DFT results

We ran r2SCAN meta-GGA on a (110)-oriented surface of V<sub>2</sub>Ga<sub>5</sub> in P4/mbm and found that its surface energy σ is 1.53 J m-2. We ran r2SCAN meta-GGA on Mg<sub>2</sub>Cd<sub>15</sub>Al<sub>2</sub>Si<sub>6</sub>O<sub>32</sub> in P-1 and found that its calculated band gap is 2.11 eV. We ran GGA-PBEsol on LaCu<sub>3</sub>O<sub>4</sub> in Pm-3n and found that its volume is 11.6 Å³ per atom. We ran r2SCAN+rVV10 on Sr<sub>6</sub>Zn<sub>3</sub>Ga<sub>2</sub>Ge<sub>2</sub>Se<sub>16</sub> in I2<sub>1</sub>3 and found that its energy above the lowest-energy combination of other phases is 20 meV per atom. We ran r2SCAN meta-GGA on Zn<sub>2</sub>V<sub>2</sub>O<sub>7</sub> in P2<sub>1</sub>/c and found that its mass density is 4.44 g/cm³, its energy above the lowest-energy combination of other phases is 14 meV per atom and its atomisation energy per atom is 5.16 eV atom⁻¹. We ran r2SCAN meta-GGA on HfTiNbSnB<sub>5</sub> in P-6m2 and found that its ΔH<sub>f</sub> is -0.82 eV atom⁻¹. We ran r2SCAN+U on Ni<sub>5</sub>SiO<sub>7</sub> in R3m and found that its volume is 9.4 Å³ per atom. When CsCa3O in P4/nmm is calculated with r2SCAN meta-GGA, the volume is 44.5 Å³ per atom. We ran r2SCAN meta-GGA on TaRuAs in F-43m and found that its ΔH<sub>f</sub> is -0.53 eV atom⁻¹. We ran r2SCAN meta-GGA on a (001)-oriented surface of ScTiO<sub>3</sub> in Pnma and found that its surface energy σ is 1.55 J m-2. We ran r2SCAN meta-GGA on ordered Hf<sub>0.5</sub>Zr<sub>0.5</sub>PdAu<sub>2</sub> in P2/c and found that its volume is 17.4 Å³ per atom. We ran r2SCAN meta-GGA on Ca<sub>3</sub>Pt<sub>2</sub> in P4/mbm and found that its volume is 24.4 Å³ per atom. We ran r2SCAN+rVV10 on the (101) surface of chalcopyrite ZnSnAs2 in I-42d (remark: may be polar) and found that its surface energy σ is 0.93 J m-2. We ran r2SCAN meta-GGA on Na6LiAl3Ge2O12 in Pc and found that its volume is 12.6 Å³ per atom. When CuGe<sub>7</sub>V<sub>8</sub>O<sub>32</sub> in Cm is calculated with r2SCAN+U, the largest atomic magnetic moment is 0.83 μB, the magnetisation μ<sub>0M</sub> is 0.00 T and the energy by which FM order is favored over the best competing order is -11 meV per magnetic atom. When Nb2Fe3Al in P63/mmc is calculated with r2SCAN meta-GGA, the ΔH<sub>f</sub> is -0.20 eV atom⁻¹.